Computed values

- Co substituting for Ru at the Σ9 (221)[1-10] symmetric tilt grain boundary in CsCl-type RuAl, 3.75 solute atoms per nm²: LDA (remark: the functionals differ on the solute's moment) magnetic moment of the Co solute 0.72 μB